Simulation summary

Calculations on the (010) surface of Sc2GaN3 (space group Immm) (4.5 Å film) with DFT (r2SCAN) yield an electron affinity of 2.29 eV.
Experimentally, Al2O3 (phase not stated) has an electron affinity of 1.92 eV. Calculations on the alpha-aluminium oxide (0001) surface (space group R-3c, no. 167) (6.6 Å thick) with DFT-PBEsol yield an electron affinity of 1.99 eV.
With DFT-PBE, we obtain for the zincblende aluminium phosphide (110) surface (7.7 Å thick) an electron affinity of 4.32 eV.
Calculations on a two-dimensional (2D) nanosheet of ordered MoS1.5Te0.5 with LAK yield an electron affinity of 4.00 eV.
Calculations on the Ba2ZnO3 (001) surface (space group C2/c, no. 15) (18.7 Å thick) with revTPSS yield an electron affinity of 1.45 eV.
Calculations on a sheet of HfPtS4 with DFT-PBEsol yield an electron affinity of 5.20 eV.
With PBE+D3(BJ), we obtain for a sheet of Mg2SnBr6 (space group C2/m) (1 layer) an electron affinity of 3.41 eV.
Calculations on the K4PtPd (11-20) surface (space group R-3m, no. 166) (5.4 Å thick) with HSE06@PBE yield an electron affinity of 1.71 eV.
With DFT (r2SCAN), we obtain for the CuPt-ordered GaP0.5As0.5 (11-20) surface (6.0 Å thick) an electron affinity of 4.85 eV.
Experiment gives SiO2 (amorphous) an electron affinity of 0.9 eV (300 K, approximate). Calculations on the (0001) surface of α-quartz SiO2 (space group P3121) (7.3 Å film) with DFT-PBEsol yield an electron affinity of 4.92 eV.
With DFT (r2SCAN), we obtain for the (100) facet of TiSiO4 (titanium orthosilicate) (space group Cmmm, no. 65) (6.3 Å thick) an electron affinity of 4.53 eV.
With HSE06@PBE, we obtain for the pyrite-type CdS2 (001) surface (15.7 Å thick) (remark: doubtful: the k-points may have missed a band edge, or a crossing of bands) an electron affinity of 3.27 eV.
Calculations on the (110) surface of zinc-blende SiGe (space group F-43m) (5.9 Å film, hydrogen-capped) with HSEsol yield an electron affinity of 3.01 eV.
Calculations on the SnSi2 (100) surface (space group I-4m2, no. 119) (hydrogen-terminated film, 4.1 Å thick) with PBE0@PBE yield an electron affinity of 2.76 eV.
With hybrid DFT (HSE06), we obtain for the In2SbBi (11-20) surface (space group R3m, no. 160) (7.2 Å thick) an electron affinity of 4.01 eV.
Calculations on the TiGeO4 (010) surface (space group Cmmm, no. 65) (12.9 Å thick) with PBE+U yield an electron affinity of 5.92 eV.
With DFT-PBE, we obtain for the GaAl2As3 (11-20) surface (space group P3m1, no. 156) (8.0 Å thick) an electron affinity of 4.16 eV.
With DFT (r2SCAN), we obtain for the (11-20) surface of Y2OTe2 (space group P-6m2) (6.0 Å film) an electron affinity of 3.44 eV.
When ZrO2 (phase not stated) is measured, the electron affinity is 2.5 eV. Calculations on the tetragonal zirconium oxide (100) surface (7.2 Å thick) with DFT-PBEsol yield an electron affinity of 2.47 eV.
Calculations on a two-dimensional (2D) nanosheet of SnSb2Te4 (space group R-3m, no. 166) (thickness 1 layer) with rev-vdW-DF2 yield an electron affinity of 4.44 eV.
With HSE06@PBE, we obtain for a two-dimensional (2D) nanosheet of ordered GaSe0.5S0.5 (space group R3m, no. 160) (thickness of 3 layers) (remark: doubtful) an electron affinity of 3.43 eV.
With DFT-PBE, we obtain for the InCu3O2 (0001) surface (space group R-3m, no. 166) (9.8 Å thick) an electron affinity of 4.24 eV.
Calculations on a two-dimensional (2D) nanosheet of ordered InSe0.5S0.5 (space group R3m, no. 160) (thickness of 2 layers) with PBE+D3(BJ) (remark: doubtful) yield an electron affinity of 4.85 eV.
With DFT (LDA), we obtain for the (111) surface of diamond cubic Si (space group Fd-3m) (6.3 Å film, hydrogen-capped) an electron affinity of 3.70 eV.
Calculations on the InGaPAs (11-20) surface (space group P3m1, no. 156) (6.1 Å thick) with DFT-PBEsol yield an electron affinity of 4.56 eV.
Calculations on a two-dimensional (2D) nanosheet of In2S3 (indium sulphide) (space group R-3m, no. 166) (thickness of 3 layers) with r²SCAN+D3(BJ) yield an electron affinity of 5.86 eV.
With rev-vdW-DF2, we obtain for a thin film exposing the (010) face of YScInN3 (thickness t ≈ 7 Å (ordered-cell indices), Lu substitution at the outermost Y sites) an electron affinity of 3.18 eV.
Calculations on a two-dimensional (2D) nanosheet of AuAlSe2 (space group Pmn21, no. 31) (thickness 1 layer) with PBE+D3(BJ) (remark: doubtful) yield an electron affinity of 4.45 eV.
Calculations on the (001) facet of anhydrite (calcium sulphate) (space group Cmcm, no. 63) (7.0 Å thick) with DFT (LDA) yield an electron affinity of 1.96 eV.
With r²SCAN+D3(BJ), we obtain for the (010) facet of Zn2SiO4 (zinc silicate) (space group Pbam, no. 55) (9.4 Å thick) an electron affinity of 3.13 eV.
With PBE+D3, we obtain for a thin film exposing the (110) face of InP (indium(III) phosphide) (roughly 8 Å in thickness, outermost P sites occupied by Sb) an electron affinity of 3.72 eV.
Experiment gives AlAs (zincblende, F-43m) an electron affinity of 3.51 eV (298 K). With HSE06@PBE, we obtain for the zincblende aluminum arsenide (110) surface (10.0 Å thick) an electron affinity of 4.37 eV.